DFT results

At the r²SCAN+rVV10 level, Rb₂Cu₂CrTe₄ in C2/m shows an E_form of -0.63 eV atom⁻¹.
According to r²SCAN, Sc₂TaRh₅B₂ in P4/mbm has an E_form of -0.85 eV atom⁻¹.